Simulation summary

crystal & symmetry & case & functional & remark & result \\
\hline
AgSeO3 & C2/m & - & DFT-LDA & - & min. optical phonon freq. at Γ (imag. as negative) -41.73 cm-1 \\
CdIn6Sr2 & P-3m1 & - & OFR2 & doubtful: it includes the strain energy of another functional's geometry & enthalpy of formation -0.38 eV/atom \\
AgCu4Pd & F-43m & - & MACE-MPA-0 (machine-learned potential) & - & enthalpy of formation -0.01 eV/atom \\
FeLa2LiO6 & R-3 & -0.75% axial strain in the [0001] direction & DFT (PBEsol) & not the ground state & volume per atom 11.0 A^3/atom \\